formula	symmetry	system	functional	total selenium spin population [electrons]	total silicon spin population [electrons]
diamond cubic Si	Fd-3m	Se on Si's site next to a vacancy of Si, charge +1, spin 1/2, about Cs symmetry	r²SCAN on HSE06 geometries	0.01	0.99